Simulation summary

compound	symmetry	method	remark	highest phonon wavenumber at q = 0 (without LO–TO splitting) [cm^-1]
AlSCl	C2/m	r²SCAN+D3(BJ)	without LO-TO splitting	580